Computed values

crystal; space group; case; theory; remark; valence band maximum below the vacuum level [eV]; observed
Bi2SeTe2; No. 160; isolated sheet, 3L; DFT (LDA); doubtful; 5.91; -
SnZrHfSeS5; -; isolated sheet; DFT-PBEsol; -; 6.23; -
BiSb5Se6Te3; -; sheet; DFT-PBEsol; -; 5.60; -
ZrPtS2Se2; Pm; sheet, 2 layers; r2SCAN+D3(BJ); doubtful; 5.49; -
Cd2SnO4; Pbam; (010) surface, 10.0 Å film; DFT-PBE; -; 5.85; -
AlScO3 perovskite; No. 62; (001) face, 9.9-Å-thick slab; DFT-PBE; -; 6.33; -
Bi2O2Se; No. 139; (101) face, 7.5-Å-thick slab; DFT-PBE; -; 4.74; Bi2O2Se (I4/mmm): ionisation energy = 5.1 eV (n-type, valence band level)
Cd2HgS2Se; No. 156; (11-20) face, 8.4-Å-thick slab; DFT-PBEsol; -; 5.75; -